Calculated properties

gas-phase electron-impact dissociative ionization e + SiF2ClBr → SiFClBr⁺ + F + 2e / B2GP-PLYP-D3(BJ)//ωB97X-D3(BJ) (remark: not checked against measurements) / thermochemical threshold energy at 0 K 14.62 eV
splitting of surface-bound SiHCl3 into adsorbed SiCl3 and one hydrogen adatom on the silicon-terminated (111) face of CoSi2 precovered with 9.0 chlorine atoms per square nanometer, slab area 1.12 × 10⁻¹⁴ cm² per cell / harmonic transition-state theory on r2SCAN+rVV10//rev-vdW-DF2 (remark: the same calculation in rev-vdW-DF2 missed its lab check on clean surfaces' barriers; the barrier may be too high, as the path starts above the reactants' lowest state; the surface itself rearranges; the layer rearranges into a higher form than its reference, and a lower one may exist; may include a further rebuilding of the surface; may be too fast, as any rise to the separated fragments isn't counted) / log10 of the reaction probability per collision from the gas (300 °C, if the layer doesn't block it) -27.1
aqueous cleavage of the Si-O bond of SiF3-OGe(OH)3 (a cluster model of SiGe's oxide) by water (helped by H3PO4), 1 M etchant, 3 more waters treated explicitly, associative channel, distinct from the lowest-lying path found / ωB97M-V/C-PCM//B3LYP-D4 (remark: this method missed its lab check) / Gibbs energy barrier at 25 °C (largest rise from the reactants or any minimum reached first) 58.1 kJ/mol
monoclinic ZrO2 [No. 14], La-for-Zr substitution, charge +2, spin 3/2, about C1 symmetry, nucleus: La with 7 O at 2.35 to 2.42 Å, part of the defect, 4.33 Å from the atom with the most spin / DD-PBE0 on HSE06 geometries (remark: a lower, rearranged state exists) / net spin on the atom (in its Voronoi cell) 0.039 electrons